Calculated properties

When ScPt2Zn in I4/mmm (uniaxially strained by -0.75% along [100]) is calculated with optB86b-vdW, the density of states within about 0.2 eV of the Fermi energy is 0.294 states/eV per atom and the mean magnitude of the group velocity on the Fermi surface is 7.323 10⁵ m/s.

We ran DFT-LDA on Zr2SSe2Te in Cm (uniaxially strained by -1.5% along [010]) and found that its density of states within about 0.2 eV of the Fermi energy is 0.135 states/eV per atom.